Computed values

PdRh4Ta5 (P4/mmm)
functional: DFT-r2SCAN
atomic volume: 15.7 Å³/atom